Calculated properties

Formula, Symmetry, Case, observed, Functional, Remark, γ_surf [J/m^2]
Fe₄RuTi₅(110) surface, No. 123, thickness t = 8.3 Å, -, DFT-HSE06, doubtful: it includes the strain energy of another functional's geometry, 3.27
Cu₂La(100) surface, No. 141, thickness t = 11.9 Å, -, r2SCAN+SOC, doubtful: it includes the strain energy of another functional's geometry, 1.14
Pb₃SSe₂(010) surface, No. 11, thickness t = 4.3 Å, -, TPSS, doubtful: it includes the strain energy of another functional's geometry, 0.19
3R-calcium digermanide(11-20) surface, -, thickness t = 9.9 Å, -, rMS-RPBEl, doubtful: it includes the strain energy of another functional's geometry, 0.89
LaIrIn2, Cmcm, "(010) surface, 5.1 Å film", -, BEEF-vdW, doubtful: it includes the strain energy of another functional's geometry, 0.88
Sb₄Te₃(11-20) surface, No. 166, thickness t = 4.3 Å, -, BEEF-vdW, -, 0.31
brookite titanium(IV) oxide(010) surface, No. 61, thickness t = 9.2 Å, "TiO2 (brookite, Pbca): mean surface energy 1 J/m² (calorimetry)", SevenNet-l3i5 (machine-learned potential), -, 0.78
Mo₂WNb(110) surface, No. 216, thickness t = 9.0 Å, -, MACE-MPA-0 (machine-learned potential), -, 2.84
Bi₂ZnO₆(10-11) surface, No. 162, thickness t = 9.7 Å, -, DFT-PBEsol, -, 0.62
PtSrAs(100) surface, No. 109, thickness t = 12.8 Å, -, DFT-HSE06, doubtful: it includes the strain energy of another functional's geometry, 0.94
Mo₂W₂Nb₃(10-11) surface, No. 166, thickness t = 11.5 Å, -, DFT-PBEsol, -, 3.52
V8AlGe2, C2/m, "(001) surface, 5.6 Å film", -, r2SCAN+D3(BJ)-ATM, doubtful: it includes the strain energy of another functional's geometry, 2.87
CePtIn, P-62m, "(10-10) surface, 19.5 Å film", -, MACE-MPA-0 (machine-learned potential), -, 1.09
LaPd6Te2, I4mm, "(100) surface, 8.2 Å film", -, DFT-HSE06, doubtful: it includes the strain energy of another functional's geometry, 0.87
In₄La₃Mg₂(110) surface, No. 12, thickness t = 9.0 Å, -, DFT (LDA), doubtful: it includes the strain energy of another functional's geometry, 0.93
Zn₂SrK₂S₄(010) surface, No. 12, thickness t = 4.0 Å, -, r2SCAN+D3(BJ)-ATM, -, 0.48
MnZrGe(010) surface, No. 62, thickness t = 5.6 Å, -, DFT-r2SCAN, doubtful: it includes the strain energy of another functional's geometry, 1.93
Ti2Se3, P21/m, "(010) surface, 8.8 Å film", -, DFT-r2SCAN, -, 0.73
AlZn(100) surface, No. 129, thickness t = 7.0 Å, -, DFT-r2SCAN, -, 0.98
MgBa₂F₆(100) surface, No. 139, thickness t = 8.0 Å, -, HSE12s+SOC, doubtful: it includes the strain energy of another functional's geometry, 0.46
PdLaP(11-20) surface, No. 194, thickness t = 8.5 Å, -, SG4, doubtful: it includes the strain energy of another functional's geometry, 1.39
ZrTiB4, P6/mmm, "(11-20) surface, 4.6 Å film", -, DFT-HSE06, doubtful: it includes the strain energy of another functional's geometry, 3.88
TiWSi₂C₄(11-20) surface, No. 156, thickness t = 7.9 Å, -, DFT-HSE06, doubtful: it includes the strain energy of another functional's geometry, 2.19
Sn₂V(100) surface, No. 140, thickness t = 10.0 Å, -, DFT-PBEsol, -, 1.69
AlPt₂Ba₂(11-20) surface, No. 166, thickness t = 8.7 Å, -, HISS, doubtful: it includes the strain energy of another functional's geometry, 0.61
Ni₂HfTe₃(110) surface, No. 12, thickness t = 11.2 Å, -, r2SCAN+rVV10, doubtful: it includes the strain energy of another functional's geometry, 0.67
NbNaK₂O₄(100) surface, No. 82, thickness t = 8.6 Å, -, DFT-PBEsol, -, 0.42
In₅PAs₄(001) surface, No. 139, thickness t = 14.0 Å, -, DFT-PBEsol, -, 0.43
InNa₄Br₅(100) surface, No. 87, thickness t = 14.4 Å, -, DFT-HSE06, -, 0.14
HgK₂Cs₂Sb₂(11-20) surface, No. 166, thickness t = 12.2 Å, -, TM, doubtful: it includes the strain energy of another functional's geometry, 0.22
ZnAg₂Ca₃(110) surface, No. 123, thickness t = 10.2 Å, -, DFT-PBEsol, -, 0.69
Sc₃SeS₂(100) surface, No. 71, thickness t = 7.4 Å, -, DFT-HSE06, doubtful: it includes the strain energy of another functional's geometry, 0.96